DFT results

At the ωB97X-D3(BJ) level, the product complex of the gas-phase ligand exchange Cu(acac)2 + AlH3 → CuH(acac) + AlH2(acac) (doublet; acac: acetylacetonate) shows an Al–O distance (bond formed in the reaction) of 1.84 angstrom and an Al-O MBO (bond formed on reaction) of 1.33.
At the B3LYP-D4/C-PCM level, the transition state in the aqueous cleavage of the Al-O bond of Al(OH)2(H2O)-OAl(OH)2(H2O) (a cluster model of Al2O3) by water (3 further explicit waters, in pure water, hydrolysis; at this point: Al-O breaks) shows an Al–O distance to the leaving group of 2.747 angstrom and a magnitude of the imaginary wavenumber of 112 cm⁻¹.
According to ωB97X-D3(BJ), the gas-phase reaction Al(CH3CH(CH3)O)(CH3)2 + Si(OH)(CH3)(OSiH3)2 → Al(OSi(CH3)(OSiH3)2)(CH3)2 + CH3CH(CH3)OH (second reactant: a molecular model of a silanol beside a methyl; surface modeled: a low-k organosilicate) (remark: the new group bends back onto the metal, which a surface may not allow) has a distance between the newly bonded Al and O atoms in the first product of 1.73 angstrom, a Mayer bond order (MBO) of the newly formed Al–O bond in the first product of 1.01 and a partial atomic charge (Hirshfeld) on Al in product 1 of 0.55 e.
According to ωB97X-D3(BJ), the product complex of the gas-phase reaction Al(CH3CH(CH3)O)(CH3)2 + SiF(OH)(OSiH3)2 → Al(OSiF(OSiH3)2)(CH3)2 + CH3CH(CH3)OH (singlet; second reactant: a molecular model of a silanol beside a fluoride; surface modeled: silica) has a length of the Al–O bond that is cleaved in the reaction of 1.95 angstrom, a MBO of the Al–O bond that breaks in the reaction of 0.50, a length of the H–O bond that is cleaved in the reaction of 2.58 angstrom, a MBO of the H–O bond that breaks in the reaction of 0.00, an Al–O distance (bond formed in the reaction) of 1.76 angstrom and an Al-O MBO (bond formed on reaction) of 0.89.
At the ωB97X-D3(BJ) level, the product complex of the gas-phase ligand exchange Rh(C2H4)2(acac) + Al(CH3)3 → Rh(C2H4)2(CH3) + Al(acac)(CH3)2 (singlet; acac: acetylacetonate) shows an Al–O distance (bond formed in the reaction) of 1.85 angstrom and an Al-O MBO (bond formed on reaction) of 1.29.
According to ωB97X-D3(BJ), the transition state of the gas-phase ligand exchange Al(CH3CH(CH3)O)(CH3)2 + Si2H6 → AlH(CH3)2 + CH3CH(CH3)OSiH2SiH3 (singlet path) has a length of the breaking Al–O bond of 1.80 angstrom, a Mayer bond order (MBO) of the Al–O bond being broken of 0.67, a length of the breaking Si–H bond of 1.63 angstrom, a Mayer bond order (MBO) of the Si–H bond being broken of 0.59, a r_Al–H (forming bond) of 1.77 angstrom and a Mayer bond order of the incipient Al···H bond of 0.37.
According to B3LYP-D4/C-PCM, the first transition state in the aqueous cleavage of the Al-O bond of AlF2(H2O)-OAl(OH)2(H2O) (a cluster model of Al2O3) by F⁻ (3 further explicit waters, etchant at 1 mol/L, a path on which the metal first binds the new group; at this point: Al-F forms and H transfer) has an Al–O distance to the leaving group of 1.814 angstrom, a magnitude of the imaginary wavenumber of 144 cm⁻¹, a length of the partially formed Al-F bond of 2.378 angstrom and an attack angle relative to the bond to the leaving group of 81 deg.
According to ωB97X-D3(BJ), the gas-phase reaction Al(CH3CH(CH3)O)(CH3)2 + HOSiH2OSiH2OH → Al(OSiH2OSiH2OH)(CH3)2 + CH3CH(CH3)OH (second reactant: a molecular model of a pair of neighbouring silanols; surface modeled: silica) has a first reactant's reacting Al–O bond length of 1.70 angstrom, a BO_Mayer(Al–O) of the reacting bond in reactant 1 of 1.14, a Hirshfeld charge of Al in the first reactant of 0.61 e, a d(H–O) of the reacting bond in the second reactant of 0.97 angstrom and a Mayer bond order (MBO) of the reactive H–O bond in the second reactant of 0.93.
At the B3LYP-D4/C-PCM level, the fourth transition state in the aqueous cleavage of the Al-O bond of Al(OH)2(H2O)-OAl(OH)2(H2O) (a cluster model of Al2O3) by HO2⁻ (keeping its O-O bond) (3 further explicit waters, etchant at 1 mol/L, a path on which the metal first binds the new group; at this point: Al-O breaks) shows an Al–O distance to the leaving group of 2.462 angstrom and a magnitude of the imaginary wavenumber of 106 cm⁻¹.
According to B3LYP-D4/C-PCM, the first transition state in the aqueous cleavage of the Al-O bond of AlF2(H2O)-OAl(OH)2(H2O) (a cluster model of Al2O3) by HF (3 further explicit waters, etchant at 1 mol/L, a path on which the metal first binds the new group; at this point: Al-F forms and H transfer) has an Al–O distance to the leaving group of 1.881 angstrom, a magnitude of the imaginary wavenumber of 73 cm⁻¹, a length of the partially formed Al-F bond of 2.731 angstrom and an attack angle relative to the bond to the leaving group of 83 deg.
At the ωB97X-D3(BJ) level, the gas-phase reaction Al(CH3CH(CH3)O)(CH3)2 + cyclo[OSiH2OSiH2] → Al(OSiH2OSiH2OCH(CH3)2)(CH3)2 (second reactant: a molecular model of a siloxane ring of two Si; surface modeled: silica) shows a first reactant's reacting Al–O bond length of 1.70 angstrom, a BO_Mayer(Al–O) of the reacting bond in reactant 1 of 1.14, a Hirshfeld charge of Al in the first reactant of 0.61 e, a d(Si–O) of the reacting bond in the second reactant of 1.68 angstrom, a Mayer bond order (MBO) of the reactive Si–O bond in the second reactant of 1.06 and a Hirshfeld atomic charge of Si at the reaction center in reactant 2 of 0.5 e.
At the ωB97X-D3(BJ) level, the gas-phase reaction Al(CH3CH(CH3)O)(CH3)2 + cyclo[NHSiH2NHSiH2] → Al(cyclo[NSiH2NHSiH2])(CH3)2 + CH3CH(CH3)OH (second reactant: a molecular model of a silazane ring of two Si; surface modeled: silicon nitride) shows a first reactant's reacting Al–O bond length of 1.70 angstrom, a BO_Mayer(Al–O) of the reacting bond in reactant 1 of 1.14 and a Hirshfeld charge of Al in the first reactant of 0.61 e.
According to ωB97X-D3(BJ), the gas-phase reaction Al(CH3CH(CH3)O)(CH3)2 + Si(OOH)(OSiH3)3 → Al(OOSi(OSiH3)3)(CH3CH(CH3)O)(CH3) + CH4 (second reactant: a molecular model of a hydroperoxide; surface modeled: silica) (remark: the new group bends back onto the metal, which a surface may not allow) has a distance between the newly bonded Al and O atoms in the first product of 1.81 angstrom, a Mayer bond order (MBO) of the newly formed Al–O bond in the first product of 0.81 and a partial atomic charge (Hirshfeld) on Al in product 1 of 0.53 e.
According to B3LYP-D4/C-PCM, aqueous [Al(OH)(H2O)4-OH2]²⁺ (before any attack on the bond shown by the dash) (remark: continuum solvation is poor at so high a charge) has an Al–O distance to the leaving group of 1.950 angstrom.
According to ωB97X-D3(BJ), the reactant complex of the gas-phase reaction Al(CH3CH(CH3)O)(CH3)2 + cyclo[NHSiH2NHSiH2] → Al(NHSiH2NHSiH2OCH(CH3)2)(CH3)2 (singlet; second reactant: a molecular model of a silazane ring of two Si; surface modeled: silicon nitride) has a length of the Al–O bond that is cleaved in the reaction of 1.75 angstrom, a MBO of the Al–O bond that breaks in the reaction of 0.94, a length of the Si–N bond that is cleaved in the reaction of 1.80 angstrom, a MBO of the Si–N bond that breaks in the reaction of 0.90, an Al–N distance (bond formed in the reaction) of 2.02 angstrom and an Al-N MBO (bond formed on reaction) of 0.51.
According to B3LYP-D4/C-PCM, the first intermediate in the aqueous cleavage of the Al-O bond of Al(OH)2(H2O)-OSi(OH)3 (a cluster model of a silicate of Al) by F⁻ (3 further explicit waters, etchant at 1 mol/L, a path on which the metal first binds the new group; at this point: with the bond whole and a new group other than water on the metal) has an Al–O distance to the leaving group of 1.740 angstrom, an Al–F distance to the incoming group of 1.715 angstrom and an angle subtended at the central atom by the added group and the leaving group of 109 deg.
At the ωB97X-D3(BJ) level, the gas-phase reaction Al(CH3CH(CH3)O)(CH3)2 + Si(OH)2(OSiH3)2 → Al(OSi(OH)(OSiH3)2)(CH3)2 + CH3CH(CH3)OH (second reactant: a molecular model of a geminal silanol; surface modeled: silica) (remark: the new group bends back onto the metal, which a surface may not allow) shows a distance between the newly bonded Al and O atoms in the first product of 1.73 angstrom, a Mayer bond order (MBO) of the newly formed Al–O bond in the first product of 1.01 and a partial atomic charge (Hirshfeld) on Al in product 1 of 0.56 e.
At the B3LYP-D4/C-PCM level, the second transition state in the aqueous cleavage of the Al-O bond of Al(OH)2(H2O)-OAl(OH)2(H2O) (a cluster model of Al2O3) by H2SO4 (3 further explicit waters, etchant at 1 mol/L, its parts already together, a path on which the metal first binds the new group; at this point: Al-O breaks and 2 H transfers) shows an Al–O distance to the leaving group of 2.203 angstrom and a magnitude of the imaginary wavenumber of 519 cm⁻¹.
According to ωB97X-D3(BJ), the product complex of the gas-phase reaction Al(CH3CH(CH3)O)(CH3)2 + SiCl(OSiH3)3 → Al(CH3)2Cl + Si(OSiH3)3(OCH(CH3)2) (singlet; second reactant: a molecular model of a chloride; surface modeled: silica) has a length of the Al–O bond that is cleaved in the reaction of 1.96 angstrom, a MBO of the Al–O bond that breaks in the reaction of 0.46, a length of the Si–Cl bond that is cleaved in the reaction of 3.35 angstrom, a MBO of the Si–Cl bond that breaks in the reaction of 0.08, an Al–Cl distance (bond formed in the reaction) of 2.18 angstrom and an Al-Cl MBO (bond formed on reaction) of 0.90.
At the B3LYP-D4/C-PCM level, the third transition state in the aqueous cleavage of the Al-O bond of Al(OH)F(H2O)-OAl(OH)2(H2O) (a cluster model of Al2O3) by H2O2 (keeping its O-O bond) (3 further explicit waters, etchant at 1 mol/L, a path on which the metal first binds the new group; at this point: Al-O breaks) shows an Al–O distance to the leaving group of 2.965 angstrom and a magnitude of the imaginary wavenumber of 58 cm⁻¹.
According to ωB97X-D3(BJ), the gas-phase reaction Al(CH3CH(CH3)O)(CH3)2 + Si(OH)(CH3)(OSiH3)2 → Al(OSi(CH3)(OSiH3)2)(CH3CH(CH3)O)(CH3) + CH4 (second reactant: a molecular model of a silanol beside a methyl; surface modeled: a low-k organosilicate) (remark: the new group bends back onto the metal, which a surface may not allow) has a distance between the newly bonded Al and O atoms in the first product of 1.71 angstrom, a Mayer bond order (MBO) of the newly formed Al–O bond in the first product of 1.07 and a partial atomic charge (Hirshfeld) on Al in product 1 of 0.58 e.
According to B3LYP-D4/C-PCM, AlF$_2$(H$_2$O)-OAl(OH)$_2$(H$_2$O)(aq) (before any attack on the bond shown by the dash, its lowest tautomer has a proton moved) has an Al–O distance to the leaving group of 1.817 angstrom.
At the B3LYP-D4/C-PCM level, the transition state in the aqueous cleavage of the Al-O bond of Al(OH)F(H2O)-OAl(OH)2(H2O) (a cluster model of Al2O3) by acid hydrolysis with H3O⁺ (3 further explicit waters, etchant at 1 mol/L, hydrolysis; at this point: Al-O breaks) shows an Al–O distance to the leaving group of 2.897 angstrom and a magnitude of the imaginary wavenumber of 91 cm⁻¹.
According to ωB97X-D3(BJ), the reactant complex of the gas-phase ligand exchange Al(CH3CH(CH3)O)(CH3)2 + AlH3 → AlH(CH3)2 + AlH2(CH3CH(CH3)O) (singlet) has an Al–O distance (bond formed in the reaction) of 3.60 angstrom and an Al-O MBO (bond formed on reaction) of 0.00.